{"formula": "gallium monoarsenide (GaAs)", "case": "defect pair of a Ga-on-As antisite and a N substitutional on As, charge +1, spin 1/2, about C1 symmetry, nucleus: As with 4 Ga at 2.44 to 2.46 Å, 4.06 Å from the atom with the most spin", "xc": "DD-PBE0 on HSE06 geometries", "remark": "the isotropic part lacks core polarization", "isotropic ⁷⁵As hyperfine coupling a [MHz]": 20.2, "axial ⁷⁵As hyperfine coupling b (A∥ = a + 2b) [MHz]": 12.8}